Computed values

At the r2SCAN+rVV10 level, rhombohedral NiS(11-20)/orthorhombic Cu3Sn(001) shows an ideal work of separation (W_sep) of 1.42 J m-2, a shortest distance across the interface of 2.22 Å and a contact potential difference (CPD) of 1.19 eV.
According to r2SCAN+rVV10, orthorhombic Sr2SnS4(010)/rhombohedral ScBO3(10-14) has an ideal work of separation (W_sep) of 0.57 J m-2, a shortest distance across the interface of 2.34 Å and an interface dipole potential step ΔV of -0.48 eV.